formula & space group & theory & result \\
\hline
tetragonal Na$_2$CaThF$_8$ & I$\bar{4}$m2 & r2SCAN & Th 6d orbital occupancy per atom 1.1; occupied Th 6d band centre relative to the VBM -2.29 eV; Th 5f orbital occupancy per atom 0.6; occupied Th 5f band centre relative to the VBM -1.28 eV; F 2p orbital occupancy per atom 5.6; occupied F 2p band centre relative to the VBM -1.23 eV \\
rhombohedral YCuF$_6$ & R$\bar{3}$ & r²SCAN shifted to the HSE06 gap & ordinary refractive index at 589 nm 1.60; refractive index along the c axis at 589 nm 1.62 \\